{"compound": "TiCoGeSi(100) surface", "space_group": "No. 31", "system": "5.7 Å thick film", "method": "WC", "remark": "doubtful: it includes the strain energy of another functional's geometry", "surface energy per unit area [J/m²]": 1.6}